Simulation summary

| Crystal | System | Theory | Remark | Result |
|---|---|---|---|---|
| a 4-layer stack of BN in Ab Bc Ca Ac stacking | sites lettered from the bottom, anions in capitals | DFT (LDA) | not checked against measurements | out-of-plane distance between the interfacial atomic planes of layers 1 and 2 from the bottom 3.228 Å; out-of-plane distance between the interfacial atomic planes of layers 2 and 3 from the bottom 3.234 Å; out-of-plane distance between the interfacial atomic planes of layers 3 and 4 from the bottom 3.253 Å |
| MoSe2/WSe2/WSe2 trilayer with AbA BaB AcA stacking (bottom to top) | stacking order: bottom → top, anions: uppercase, in-plane lattices: strained to match | r2SCAN+rVV10 | not checked against measurements | out-of-plane distance between the interfacial atomic planes of layers 1 and 2 from the bottom 3.260 Å; out-of-plane distance between the interfacial atomic planes of layers 2 and 3 from the bottom 3.281 Å |
| 3-layer stack of InSe in AbbA CaaC AccA stacking | stacking listed bottom to top, anions in uppercase | DFT (LDA) | not checked against measurements | out-of-plane distance between the interfacial atomic planes of layers 1 and 2 from the bottom 2.868 Å; out-of-plane distance between the interfacial atomic planes of layers 2 and 3 from the bottom 2.948 Å |
| 5-layer stack of MoS2 in AbA BaB AcA CaC AcA stacking | stacking listed bottom to top, anions in uppercase | rev-vdW-DF2 | not checked against measurements | out-of-plane distance between the interfacial atomic planes of layers 1 and 2 from the bottom 3.040 Å; out-of-plane distance between the interfacial atomic planes of layers 2 and 3 from the bottom 3.014 Å; out-of-plane distance between the interfacial atomic planes of layers 3 and 4 from the bottom 3.039 Å; out-of-plane distance between the interfacial atomic planes of layers 4 and 5 from the bottom 3.040 Å |
| 5-layer stack of WS2 in AbA BcB CbC AcA CbC stacking | stacking listed bottom to top, anions in uppercase | r2SCAN+rVV10 | - | out-of-plane distance between the interfacial atomic planes of layers 1 and 2 from the bottom 3.129 Å; out-of-plane distance between the interfacial atomic planes of layers 2 and 3 from the bottom 3.127 Å; out-of-plane distance between the interfacial atomic planes of layers 3 and 4 from the bottom 3.120 Å; out-of-plane distance between the interfacial atomic planes of layers 4 and 5 from the bottom 3.129 Å |
| a 3-layer stack of GaSe in AbbA BccB AbbA stacking | sites lettered from the bottom, anions in capitals | optB86b-vdW | not checked against measurements | out-of-plane distance between the interfacial atomic planes of layers 1 and 2 from the bottom 3.218 Å; out-of-plane distance between the interfacial atomic planes of layers 2 and 3 from the bottom 3.218 Å |
| 5L WSe2 (AbA/BaB/AbA/BaB/AbA stacking) | stacking listed bottom to top, anions in uppercase | rev-vdW-DF2 | not checked against measurements | out-of-plane distance between the interfacial atomic planes of layers 1 and 2 from the bottom 3.178 Å; out-of-plane distance between the interfacial atomic planes of layers 2 and 3 from the bottom 3.179 Å; out-of-plane distance between the interfacial atomic planes of layers 3 and 4 from the bottom 3.179 Å; out-of-plane distance between the interfacial atomic planes of layers 4 and 5 from the bottom 3.178 Å |
| stack of MoS2, MoS2 and WS2 (bottom to top) in AbA BcB CbC stacking | stacking order: bottom → top, anions: uppercase, in-plane lattices: strained to match | rev-vdW-DF2 | not checked against measurements | out-of-plane distance between the interfacial atomic planes of layers 1 and 2 from the bottom 3.017 Å; out-of-plane distance between the interfacial atomic planes of layers 2 and 3 from the bottom 3.050 Å |
| stack of α-In2Se3-type Ga2Se3 (fourfold side up), α-In2Se3-type Ga2Se3 (fourfold side down) and α-In2Se3-type Ga2Se3 (fourfold side down) (bottom to top) in AcBbA BcCaB CaAbC stacking | stacking listed bottom to top, anions in uppercase | rev-vdW-DF2 | not checked against measurements; rough, as the gap is nearly or fully closed | out-of-plane distance between the interfacial atomic planes of layers 1 and 2 from the bottom 3.217 Å; out-of-plane distance between the interfacial atomic planes of layers 2 and 3 from the bottom 3.104 Å |
| 4L-MoSe2 with stacking order AbA-BaB-AcA-CaC | stacking listed bottom to top, anions in uppercase | DFT (LDA) | not checked against measurements | out-of-plane distance between the interfacial atomic planes of layers 1 and 2 from the bottom 3.048 Å; out-of-plane distance between the interfacial atomic planes of layers 2 and 3 from the bottom 3.049 Å; out-of-plane distance between the interfacial atomic planes of layers 3 and 4 from the bottom 3.047 Å |
| a stack of α-In2Se3 (fourfold side up), α-In2Se3 (fourfold side down) and α-In2Se3 (fourfold side down) (bottom to top) in AcBbA CbBaC AbBcA stacking | sites lettered from the bottom, anions in capitals | rev-vdW-DF2 | not checked against measurements; rough, as the gap is nearly or fully closed | out-of-plane distance between the interfacial atomic planes of layers 1 and 2 from the bottom 2.950 Å; out-of-plane distance between the interfacial atomic planes of layers 2 and 3 from the bottom 2.967 Å |
| AbbA-BccB-CaaC-stacked 3-layer GaS | stacking listed bottom to top, anions in uppercase | rev-vdW-DF2 | not checked against measurements | out-of-plane distance between the interfacial atomic planes of layers 1 and 2 from the bottom 3.127 Å; out-of-plane distance between the interfacial atomic planes of layers 2 and 3 from the bottom 3.127 Å |